Computed values

α-Al2O3 in R-3c, C on Al's site, charge +2, spin 1/2, about C1 symmetry, nucleus: Al with 6 O at 1.85 to 1.97 Å, 3.36 Å from the atom with the most spin / r2SCAN on HSE06 geometries / ²⁷Al C$_{Q}$: 1.86 MHz / atomic spin population (Voronoi partitioning): -0.001 electrons
wurtzite AlN, C substitutional on Al (CAl), charge +2, spin 1/2, about Cs symmetry, nucleus: Al with 4 N at 1.87 to 1.90 Å, 1.9 Å from the atom with the most spin / HSE / ²⁷Al C$_{Q}$: 5.43 MHz / asymmetry parameter of the electric-field-gradient (EFG) tensor: 0.25 / atomic spin population (Voronoi partitioning): 0.003 electrons / atomic s spin population ρ$_{s}$ (PAW sphere): -0.003 electrons / l = 1 component of the spin population in the atom's PAW sphere: -0.005 electrons / atomic d spin population ρ$_{d}$ (PAW sphere): 0.004 electrons